Simulation summary

With LAK on r2SCAN geometries, we obtain for an O atom (neighbours Ga at 1.80 Å (which has 3 O), Zn at 2.20 Å (5 O), In at 2.22 Å (5 O), In at 2.40 Å (6 O); 2.51 Å from the defect) at an O vacancy (charge +2; the missing O was bonded to 2 In, 1 Ga and 1 Zn; nearest metals Ga at 2.2 Å, In at 2.3 Å, In at 2.6 Å, Zn at 3.7 Å and Zn at 3.7 Å) in amorphous InGaZnO4 of low density (5.53 g/cm³) (remark: such values missed their lab check; a learned potential made the glass; includes a lasting rearrangement of the glass) a quadrupole coupling C_Q of ¹⁷O of 5.21 MHz and a field-gradient asymmetry η of 0.24.